1. TiGeO4 in I-4m2, +2.4% biaxial strain in the (001) plane: PBEsol (remark: doubtful) phonon thermal conductivity perpendicular to the c-axis at 300 K 17.88 W/(m·K), average lattice thermal conductivity of the isotopically pure crystal at 300 K 16.96 W/(m·K)
2. SnGeSi₄ in I4̄m2, #119, +3.6% shear, axes [110] and [001]: PBEsol (remark: doubtful: the differences between the cells may be largely numerical noise or rounding) phonon thermal conductivity perpendicular to the c-axis at 300 K 36.22 W/(m·K)
3. B₂PSb in R3m, #160, biaxial ε_∥ = +4.5%, (0001) plane: PBEsol (remark: doubtful: two programs disagree under PBEsol) phonon thermal conductivity perpendicular to the c-axis at 300 K 72.79 W/(m·K)
4. Cd₅HgTe₆ in P31m, #157: PBEsol (remark: doubtful) phonon thermal conductivity perpendicular to the c-axis at 300 K 2.050 W/(m·K)
5. NaTaO3 in R3c: r²SCAN (remark: doubtful) phonon thermal conductivity perpendicular to the c-axis at 300 K 3.778 W/(m·K)
6. beta-cristobalite SiO₂ in I4̄2d, #122, +2.4% shear, axes [110] and [001]: PBEsol (remark: doubtful: two programs disagree under PBEsol) phonon thermal conductivity perpendicular to the c-axis at 300 K 8.544 W/(m·K), κ_L,c(300 K) 8.082 W/(m·K), average lattice thermal conductivity of the isotopically pure crystal at 300 K 8.403 W/(m·K); vs experimental value: unstrained SiO2 (α): thermal conductivity = 12 W/(m K) (along c, 300 K); unstrained SiO2 (α-quartz, P3121): thermal conductivity = 6.5 W/(m K) (single crystal, in the basal plane)
7. CdCN₂ in R3̄m, #166: PBEsol phonon thermal conductivity perpendicular to the c-axis at 300 K 5.512 W/(m·K)
8. Sc5In3N8 in R-3m: PBEsol (remark: doubtful) phonon thermal conductivity perpendicular to the c-axis at 300 K 11.33 W/(m·K)